Computed values

6-cation-layer free-standing (0001) slab of hexagonal wurtzite ZnO (P63mc), 2×2 supercell, 2 F⁻ adsorbed on the positive surface and as many H⁺ on the negative surface per 36 Å² cell by one-shot HSE06 on r2SCAN+rVV10 orbitals and geometries (remark: not checked against measurements) => surface energy σ (mean of both faces, relative to the crystal and free HF at 0 K) 0.27 J m⁻², energy with respect to bulk wurtzite (P63mc) and gas-phase HF at 0 K 50.4 meV per cation
HfZrO4 [Pc], oxygen-site nitrogen next to hafnium-site aluminum, ordered phase of the alloy, minimum-energy defect configuration at each q by r2SCAN (remark: the supercell may bias an open shell's anisotropy; not checked against measurements) => lowest principal elastic dipole moment at charge +1 and EF = Ev (positive sign: defect expands the lattice) 1.0 eV, intermediate principal double-force moment of the defect (elastic dipole, positive = expansive), charge +1, Fermi level at the top of the valence band 2.6 eV, maximum eigenvalue of the elastic dipole tensor Pij for q = +1 and EF = E_VBM (positive = expansive) 4.2 eV
silicon (100) surface in the 2×1 reconstruction with one hydrogen atom at each end of every dimer, etch step (*Si)2(*SiH)CF + HF(g) → (*Si)2CHF + *SiHF (HF breaking the C-Si dimer bond; C in place of the reacting Si atom), 1.18 nm² slab model by r2SCAN+rVV10 (remark: its k-points omit Γ, so the gap may be too wide) => E_HOMO (slab, before reaction, vs. vacuum) -5.44 eV, LUMO level of the slab before the etch step (E_vac = 0) -3.82 eV
*SiBrI2 → *SiI2 + *Br on C54-TiSi2(111) (Si-terminated) by rev-vdW-DF2 (remark: not checked against measurements) => ΔEr (each adsorbed species calculated separately) -0.07 eV
uncovered (110) face of molybdenum, surface Mo atom (bonded to 10 Mo, and to O of the adsorbate; 0.2 Å above the adsorbate-free surface's top heavy atom) beside intact adsorbed benzaldehyde, at a coverage of 0.89/nm² by RPBE ΔSCF on r2SCAN+rVV10 geometries (remark: its lab check passed, but had no case like this) => BE(Mo 3d5/2) relative to the Fermi edge with single-line experimental calibration 228.13 eV, Mo 3d5/2 relative binding energy (substrate line set to zero) 0.23 eV
amorphous TiO2 with 4.1 OH per nm², reaction O-H* + Ru(acac)3 → O-Ru(acac)2* + Hacac (Ru(acac)3 = tris(acetylacetonato)ruthenium), 1.46 nm² cell, gas at 10 Pa by transition-state theory on HSE06-D3(BJ)//r2SCAN+rVV10 (remark: r2SCAN+rVV10 missed its lab check on sticking probabilities; a lower, reacted state exists; an upper limit; one patch of a glass that a learned potential made; the saddle covers only part of the step) => log₁₀ of the net reaction rate per surface site (s⁻¹) at 150 °C, side reactions ignored -3.1, log₁₀ of the net reaction rate per surface site (s⁻¹) at 250 °C, side reactions ignored -1.2, log₁₀ of the net reaction rate per surface site (s⁻¹) at 350 °C, side reactions ignored -1.7, log₁₀ of the net reaction rate per surface site (s⁻¹) at 450 °C, side reactions ignored -2.0
gaseous Se(iPr)2, name: diisopropylselenium by binary-encounter-Bethe (BEB) theory on Hartree-Fock orbitals with an ωB97M-V threshold (remark: not checked against measurements) => electron-impact ionization rate constant (Maxwellian EEDF, Te = 2 eV) 8.7e-16 m³/s, electron-impact ionization rate constant (Maxwellian EEDF, Te = 3 eV) 5.4e-15 m³/s, electron-impact ionization rate constant (Maxwellian EEDF, Te = 5 eV) 3.1e-14 m³/s, electron-impact ionization rate constant (Maxwellian EEDF, Te = 10 eV) 1.5e-13 m³/s
second intermediate in the aqueous cleavage of the Si-N bond of Si(NH2)3-NHSi(CH3)3 (a cluster model of SiCN) by HF with H3O⁺, 3 further explicit waters, etchant at 1 mol/L, its parts already together, associative path; at this point: adduct by ωB97M-V/SMD//B3LYP-D4 => Wiberg bond index (WBI) for the Si-N bond to the departing group 0.71, intrinsic atomic orbital partial charge on the central silicon atom 1.75 e, IAO charge on the leaving N -1.18 e
amorphous In-Ga-Zn oxide (In:Ga:Zn = 2:2:1), Ga atom (neighbours O at 1.82, 1.84, 1.85 and 1.87 Å; nearest metal Ga at 3.16 Å), defect-free, quenched sample 3 by HSE06 ΔSCF on r2SCAN geometries (remark: not checked against measurements; a learned potential made the glass) => Ga 2p core-level binding energy shift relative to the Ga average in the defect-free film -0.16 eV
polar orthorhombic HfO2 whose cation sites are 3.12% Y and 3.12% Sc, with 1.56% of the O sites vacant to compensate, cell and ions relaxed to zero stress, single Hf30YScO63 SQS cell by r2SCAN+rVV10 => volume per cation site 33.34 Å3, average anion off-centering along the polar direction, relative to the fluorite sites 0.273 angstrom
reaction of [Hf(OH)2(H2O)6]²⁺ with C6H8O7 in water to give [Hf(C6H6O7)(H2O)5]²⁺ and 3 H2O, ligand, in any protonation state: citrate by PBE0-D3(BJ)/SMD//B3LYP-D4 with 12 explicit outer waters (remark: not checked against measurements, and ωB97M-V/SMD's mean absolute error on binding constants is 1.8 log units) => base-10 logarithm of the equilibrium constant at 25 °C 12.3
Ni3Si [Pm-3m], silicon-on-nickel antisite by RPBE + dilute-defect thermodynamics with r2SCAN vibrations (remark: not checked against measurements; uses lower magnetic states in which it wasn't relaxed) => log10 of the equilibrium defect concentration per lattice site at 400 °C in the stoichiometric crystal -7.3, base-10 logarithm of the equilibrium number of defects per lattice site at 400 °C in off-stoichiometric material with 0.2 at.% excess nickel -11.9, base-10 logarithm of the equilibrium number of defects per lattice site at 400 °C in off-stoichiometric material with 0.2 at.% excess silicon -2.7
baddeleyite (ZrO2), oxygen-site carbon, charge -1, spin 1/2, on the O site with 4 Zr at a mean 2.21 Å, about C1 symmetry, nucleus: O with 4 Zr at 2.16 to 2.25 Å, 2.69 Å from the atom with the most spin by HSE06 (remark: this charge is never the stable one) => smallest-magnitude principal value of the ¹⁷O hyperfine tensor -3.94 MHz, principal component of A(¹⁷O) with the second-largest magnitude -4.10 MHz, ¹⁷O HFC principal value Aii (greatest in magnitude) -19.0 MHz, core spin-polarisation contribution to A_iso(¹⁷O) 3.65 MHz
Y-doped m-ZrO2 (space group P21/c), 6.25 cat.% Y, with 1.56% compensating and 3.12% uncompensated vacancies on the O sites, cell and ions relaxed to zero stress, single Zr30Y2O61 SQS cell by LDA (remark: not checked against measurements) => energy relative to the polar orthorhombic Pca2_1 phase -17.2 meV per formula unit
methylated amorphous SiO2 with 2.8 Si-CH3/nm² and 1.4 OH/nm² (model of SiOCH), reaction OH* + benzotriazole → C6H4N3* + H2O, slab cell with a surface area of 1.45 nm² by HSE06-D3(BJ)//r2SCAN+rVV10 (remark: not checked against measurements; one patch of a glass that a learned potential made; the slab may have a lower form) => ΔE, separated reactants → adsorbed products -0.01 eV, overall reaction energy, separated reactants to separated products 0.25 eV, by-product desorption energy 0.26 eV
gaseous SeMe(SMe), name: (methanethiolato)(methyl)selenium by PBE0-D3(BJ)//ωB97X-D3(BJ) (remark: not checked against measurements) => vertical ionization energy 8.51 eV, adiabatic ionization potential 7.74 eV, EA_adiab 0.39 eV, anion vertical detachment energy 1.74 eV
amorphous indium gallium zinc oxide (In:Ga:Zn = 1:1:2 in atomic ratio) with interstitial fluorine, site of a threefold-coordinated fluoride anion at charge -1, F bound to Zn at 1.98 and 2.04 Å and In at 2.46 Å, EF at the bottom of the conduction band, ½F2 reference by HSE06 (remark: a learned potential made the glass; not checked against measurements; one site in one model) => E_f (q = -1) -3.50 eV
SiBCN glass (H atomic fraction 8%, model stoichiometry Si28B24N54C8H10), one triplet O2 molecule by transition-state theory on r2SCAN+rVV10 (remark: not checked against measurements; the glass is a bond-switching model; the search can miss sites where the gas takes an electron or reacts; for the intact gas, which may also react with the glass; may be too low, as a cell with no path isn't counted; uncertain by an order of magnitude or more; a real film may be far more permeable; in some cells another electronic state may be lower, or the gas reacts beyond the saddle, or counted from a lower form of the glass, or the gas is partly an ion, which semilocal DFT favours, or some of the gas's spin passes to the glass) => common logarithm of the infinite-dilution permeability in mol m⁻¹ s⁻¹ Pa⁻¹ at T = 200 °C (median of 4 supercells) -27.0, common logarithm of the infinite-dilution permeability in mol m⁻¹ s⁻¹ Pa⁻¹ at T = 400 °C (median of 4 supercells) -23.5
hexagonal La2O3 [P-3m1], C on La's site, charge +3, spin 1, about C1 symmetry, nucleus: La with 7 O at 2.35 to 2.77 Å, 2.77 Å from the atom with the most spin by r2SCAN on HSE06 geometries (remark: a lower, rearranged state exists; not fully relaxed) => spin density integrated over the atom's Voronoi cell -0.009 electrons
tetragonal (P42/nmc) Hf0.5Zr0.5O2 with Ge on 6.25% of the cation sites, stress-free, one quasi-random Hf15Zr15Ge2O64 cell by r2SCAN+rVV10 => CN_eff(Ge) 4.0, average first-shell bond length of Ge 1.796 angstrom, CN_eff(Hf) 6.4, average first-shell bond length of Hf 2.128 angstrom, CN_eff(Zr) 6.5, average first-shell bond length of Zr 2.142 angstrom
bare RuAl(110) surface, surface Ru atom (bonded to 6 Al and 4 Ru, and to Br of the adsorbate; 0.1 Å above the adsorbate-free surface's top heavy atom; one of 2 alike) beside reacted HBr (split into Br (on Al and Ru) and H (on Ru)), at a coverage of 1.00/nm² by r2SCAN ΔSCF on r2SCAN+rVV10 geometries (remark: its lab check passed, but had no case like this; its calibration, in a metal, may not carry over; other products may be lower) => BE(Ru 3d5/2) relative to the Fermi edge with single-line experimental calibration 278.69 eV
wurtzite GaN with Sc on 33.3% of the cation sites, (0001) film at 0% biaxial strain, one quasi-random Ga32Sc16N48 cell, uniform polarization reversal through the layered hexagonal structure by r2SCAN (remark: not checked against measurements) => ΔEsw (switching barrier) 324.3 meV per formula unit, energy of the switched state relative to the initial state, with the dopant sites unchanged 0.6 meV per formula unit
deprotonation of C2H4N3⁺ to C2H3N3 and H⁺ in aqueous solution, ligand, in any protonation state: 1,2,4-triazole by PBE0-D3(BJ)/SMD//B3LYP-D4 with 12 explicit outer waters (remark: the method's mean absolute error on like measurements is 1.6 log units) => pKa (25 °C) 2.2
a-InGaZnO (In:Ga:Zn = 2:1:2), Ga atom (with a share of the trapped electrons; neighbours O at 1.86, 1.89 and 1.94 Å; nearest metal In at 2.69 Å; 1.48 Å from the defect) at an O vacancy holding one H (charge -1; as H on metal; the missing O was bonded to 1 In, 1 Ga and 2 Zn; nearest metals Ga at 1.5 Å, In at 1.9 Å, Zn at 2.2 Å, In at 3.0 Å and In at 3.6 Å) by LAK on r2SCAN geometries (remark: such values missed their lab check; a learned potential made the glass; metals trap two of the electrons, and in HSE06 such forms are almost never as stable as charge +1; the sign means little, as η is near 1) => ⁷¹Ga quadrupolar coupling constant C_Q -16.8 MHz, electric field gradient asymmetry parameter 0.83